Simulation summary

* HfRuP [P31m], neutral O interstitial, 27-atom cell, from the pure elements: PBEsol (remark: doubtful: two programs disagree under PBEsol) formation energy E_f -1.1 eV
* Pd6GeSi2 [#157], neutral vacant silicon site (Va_{Si}), 27-atom supercell, elemental reference states: PBEsol formation energy E_f 2.2 eV
* Be-Ti compound Be12Ti [#12], neutral vacant beryllium site (Va_{Be}) (12-fold site), Ti-rich environment, 26 atoms per supercell: PET-OMAD-S (machine-learned potential) formation energy E_f 1.4 eV
* Ga2PAs [#8], neutral vacant arsenic site (Va_{As}) (site 2 of 2), 32-atom supercell, elemental reference states: PBE formation energy E_f 3.2 eV
* hafnium zirconium carbide (Hf3ZrC4) [#47], neutral vacant carbon site (Va_{C}) (site 1 of 3), 32-atom supercell, elemental reference states: r2SCAN formation energy E_f 1.6 eV
* In8Se5S3 [#6], neutral vacant sulfur site (Va_{S}) (site 3 of 3), 32-atom supercell, elemental reference states: r2SCAN+D3(BJ)-ATM (remark: doubtful: it includes the strain energy of another functional's geometry) formation energy E_f 2.9 eV
* Hf2S3Se [#156], neutral sulfur-on-selenium antisite (S_{Se}), 24-atom supercell, elemental reference states: PBE+D3(BJ) formation energy E_f -0.5 eV
* MnS2 [Pa-3], neutral Mn vacancy, 24-atom cell, Mn-rich: MACE-MPA-0 (machine-learned potential) formation energy E_f 1.6 eV